## hexagonal Sc₄ZnC₂Bi [P6̄m2, no. 187], hafnium replacing scandium (Hf_{Sc}) (site 2 of 2), 1 in 16
MVS results
mean density of states in a window of roughly ±0.4 eV centred on EF: 0.473 states/eV per atom

## tetragonal NiSn₄ [P4/nbm, no. 125], aluminum replacing tin (Al_{Sn}), 3.12% Al
hybrid DFT (HSE06) results
remark: doubtful
mean density of states in a window of roughly ±0.4 eV centred on EF: 0.357 states/eV per atom

## triclinic Zr₆B₂CS₃ [P1̄, no. 2]
DFT-PBEsol results
mean density of states in a window of roughly ±0.4 eV centred on EF: 0.334 states/eV per atom

## hexagonal ScHfPt₄In₂ [P6̄m2, no. 187], neutral hafnium-site vacancy (V_{Hf}), 32-atom cell
DFT (r2SCAN) results
mean density of states in a window of roughly ±0.4 eV centred on EF: 0.487 states/eV per atom

## SrMg2InGe [I4mm], neutral Sr vacancy, 25-atom cell
DFT-PBEsol results
mean density of states in a window of roughly ±0.4 eV centred on EF: 0.282 states/eV per atom

## cubic MoZn₃ [Pm3̄m, no. 221], neutral carbon in an interstitial position (Cᵢ), 32-atom cell
DFT (LDA) results
mean density of states in a window of roughly ±0.4 eV centred on EF: 0.399 states/eV per atom

## orthorhombic TaMo₂WS₈ [Imm2, no. 44]
rev-vdW-DF2 results
mean density of states in a window of roughly ±0.4 eV centred on EF: 0.263 states/eV per atom
ΔE_mix vs. P6̄m2 TaMoS₄ and P6̄m2 MoWS₄: -0.156 meV atom⁻¹

## Pt5S4Se3Te3 [P3m1], neutral Te vacancy (site 2 of 3), 45-atom cell
r2SCAN+D3(BJ)-ATM results
remark: doubtful: the average over energy may be far from the value at the Fermi level itself, and can even change the other way
mean density of states in a window of roughly ±0.4 eV centred on EF: 0.261 states/eV per atom

## orthorhombic NiCuSn₂ [Pmma, no. 51]
DFT-PBEsol results
mean density of states in a window of roughly ±0.4 eV centred on EF: 0.501 states/eV per atom

## SrAg2Al5 [Immm], neutral Sr vacancy, 32-atom cell
mBEEF results
mean density of states in a window of roughly ±0.4 eV centred on EF: 0.289 states/eV per atom

## monoclinic BaSrCa₂Zn₄Sn₄ [C2/m, no. 12]
DFT-PBEsol results
mean density of states in a window of roughly ±0.4 eV centred on EF: 0.269 states/eV per atom
ΔE_mix vs. P3̄m1 BaCaZn₂Sn₂ and P3̄m1 SrCaZn₂Sn₂: 3.294 meV atom⁻¹

## trigonal Pt₅S₄Se₅Te [P3m1, no. 156], neutral antisite selenium on the sulfur sublattice (Se_{S}) (site 2 of 4), 45-atom cell
DFT (r2SCAN) results
mean density of states in a window of roughly ±0.4 eV centred on EF: 0.233 states/eV per atom

## Ti₂ZnN MAX phase, molybdenum replacing zinc (Mo_{Zn}), 1 in 8
hybrid DFT (HSE06) results
mean density of states in a window of roughly ±0.4 eV centred on EF: 0.442 states/eV per atom

## Ca4CuGa [I422], neutral O interstitial, 24-atom cell
HSEsol results
mean density of states in a window of roughly ±0.4 eV centred on EF: 0.631 states/eV per atom

## tetragonal PdPtNi₂Ge₂ [P4mm, no. 99], gallium replacing germanium (Ga_{Ge}) (next to 4 Ni, 1 Pd and 4 Pt), 1 in 8
TM results
mean density of states in a window of roughly ±0.4 eV centred on EF: 0.222 states/eV per atom

## B2 IrAl [Pm3̄m, no. 221], antimony replacing aluminum (Sb_{Al}), 1 in 16
DFT (LDA) results
mean density of states in a window of roughly ±0.4 eV centred on EF: 0.553 states/eV per atom

## Ti₃C₂Si MAX phase
mBEEF results
mean density of states in a window of roughly ±0.4 eV centred on EF: 0.304 states/eV per atom

## monoclinic CaY₃Zr₂N₆ [C2/m, no. 12]
MS-PBEl results
mean density of states in a window of roughly ±0.4 eV centred on EF: 0.142 states/eV per atom

## tetragonal CaPd₂GeSi [P4/nmm, no. 129], neutral silicon-site vacancy (V_{Si}), 40-atom cell
optB88-vdW results
mean density of states in a window of roughly ±0.4 eV centred on EF: 0.467 states/eV per atom

## hexagonal AuCu₆Sn₅ [P6̄m2, no. 187], palladium replacing copper (Pd_{Cu}) (site 1 of 3), 1 in 18
optB88-vdW results
mean density of states in a window of roughly ±0.4 eV centred on EF: 0.352 states/eV per atom

## hexagonal Hf₄SnC₂Bi [P6̄m2, no. 187], aluminum replacing tin (Al_{Sn}), 1 in 4
DFT (r2SCAN) results
mean density of states in a window of roughly ±0.4 eV centred on EF: 0.369 states/eV per atom

## hexagonal Ba₂Sr₃InGa₅ [P6̄m2, no. 187], zinc replacing gallium (Zn_{Ga}) (3-fold site), 1 in 20
hybrid DFT (HSE06) results
mean density of states in a window of roughly ±0.4 eV centred on EF: 0.472 states/eV per atom

## B2 CoSi
DFT (LDA) results
mean density of states in a window of roughly ±0.4 eV centred on EF: 0.813 states/eV per atom
spin polarisation near the Fermi level: -13.08 %
highest spin moment of any atom: 0.246 μ_B

## YCu3Ga2 [P63/mmc]
DFT (LDA) results
mean density of states in a window of roughly ±0.4 eV centred on EF: 0.434 states/eV per atom